Simulation summary

transition-state theory on optB88-vdW//r²SCAN+rVV10 gives the reaction N-H* + Ru(EtCp)2 → N-Ru(EtCp)* + EtCpH (Ru(EtCp)2 = bis(ethylcyclopentadienyl)ruthenium) at a full inhibitor layer of phenol (bound by phenol → C6H5O* + H*; 1.7 per nm²) on amorphous Si3N4 with 4.3×10¹⁴ cm⁻² NH2 and 4.3×10¹⁴ cm⁻² NH (A = 1.16 nm², P = 10 Pa) (remark: not checked against measurements; its edge-sharing tetrahedra may be unusually reactive; one patch of a glass that a learned potential made; the slab has a lower form; with estimated vibrations) a Arrhenius activation energy of the reaction from the adsorbed state (250 °C) of 2.48 eV, a log10 of the rate constant of the reaction from the adsorbed state in s⁻¹ (250 °C) of -11.0, a log10 of the reverse rate constant in s⁻¹ (250 °C) of 6.5, a Arrhenius activation energy of desorption of the gaseous product (250 °C) of 0.94 eV, a log10 of the rate constant of desorption of the gaseous product in s⁻¹ (250 °C) of 9.4 and a log10 of the reaction probability per collision (250 °C) of -17.6.
transition-state theory on HSE06-D3(BJ)//r²SCAN+rVV10 gives the reaction O-H* + Ir(acac)3 → O-Ir(acac)2* + Hacac (Ir(acac)3 = tris(acetylacetonato)iridium) at a full inhibitor layer of (dimethylamino)trimethylsilane (bound by SiMe3(NMe2) + H* → SiC3H9* + C2H7N; 2.8 per nm²), less one molecule per cell, on amorphous SiO2 film surface with an areal OH density of 4.1/nm² (A = 1.45 nm², P = 10 Pa) (remark: not checked against measurements; from a constrained structure, not a true saddle; one patch of a glass that a learned potential made; the slab has a lower form; the top may be a constrained point on the way into the layer; with estimated vibrations) a Arrhenius activation energy of the reaction from the adsorbed state (250 °C) of 1.64 eV, a log10 of the rate constant of the reaction from the adsorbed state in s⁻¹ (250 °C) of -5.3, a log10 of the reverse rate constant in s⁻¹ (250 °C) of 10.5 and a log10 of the reaction probability per collision (250 °C) of -16.6.